## CdSiAsP in I-42d, #122, random solid solution
DFT-HSE06 results
calculated bandgap bowing coefficient b: 0.25 eV

## ZnGe0.107Si0.893As2 in I-42d, random alloy
DFT-HSE06 results
calculated bandgap bowing coefficient b: -0.01 eV